Computed values

Calculations on double perovskite NaCa2IO6 with r2SCAN yield an energy to give off O2 of 2.14 eV per molecule and a mass that the first step gives off as O2 of 19.6 %.

With r2SCAN, we obtain for CaFeO3 (Pnma) an energy to give off O2 of 1.92 eV per molecule and a mass that the first step gives off as O2 of 5.6 %.

With r2SCAN+U, we obtain for Na5Li3Fe2O10 (P-1) (remark: the crystal is unstable) an energy to give off O2 of -0.67 eV per molecule.

Calculations on double perovskite Ba2YBiO6 (Fm-3m) with r2SCAN (remark: the crystal is unstable) yield an energy to give off O2 of 3.81 eV per molecule.

Calculations on ordered Cs0.5K0.5O (P-62m) with r2SCAN (remark: the crystal is unstable) yield an energy to give off O2 of 1.86 eV per molecule.

Calculations on double perovskite Ba2HoRuO6 with r2SCAN yield an energy to give off O2 of 5.43 eV per molecule and a mass that the first step gives off as O2 of 6.3 %.

Calculations on double perovskite LiBa2OsO6 with r2SCAN yield an energy to give off O2 of 4.19 eV per molecule and a mass that the first step gives off as O2 of 2.3 %.

Calculations on barium neodymium iron oxide (BaNdFe2O5) (P4/mmm) with r2SCAN+U (remark: the crystal is unstable) yield an energy to give off O2 of 5.69 eV per molecule.

Calculations on strontium platinum oxide (SrPtO3) (Cmcm) with vdW-DF3-opt2 yield an energy to give off O2 of 2.11 eV per molecule.

Calculations on sodium barium plutonium oxide (NaBa2PuO6) (Fm-3m) with r2SCAN yield an energy to give off O2 of 4.39 eV per molecule and a mass that the first step gives off as O2 of 3.3 %.

With r2SCAN, we obtain for cerium thorium oxide (CeTh3O8) (Cmmm) (species: O2) an energy to give off O2 of 8.73 eV per molecule and a mass that the first step gives off as O2 of 1.0 %.

With r2SCAN, we obtain for TlBa2SbO6 (Fm-3m) an energy to give off O2 of 3.12 eV per molecule and a mass that the first step gives off as O2 of 2.3 %.